Computed values

According to rev-vdW-DF2//r2SCAN+rVV10, the reaction O-H* + MoO2Cl2 → O-MoO2Cl* + HCl at a full inhibitor layer of (dimethylamino)trimethylsilane (bound by SiMe3(NMe2) + H* → SiC3H9* + C2H7N; 3.1 per nm²) on m-HfO2(-111) with surface hydroxyls present as bridging OH (2.3 nm⁻²) and terminal OH (2.3 nm⁻²) (A = 1.31 nm² per cell) (remark: not checked against measurements; from a constrained structure, not a true saddle; the products lie above the transition state) has a TS energy relative to separated reactants of 1.19 eV and an inhibitor-induced shift in transition-state energy (inhibited minus uninhibited surface, each at its best site) of 2.73 eV.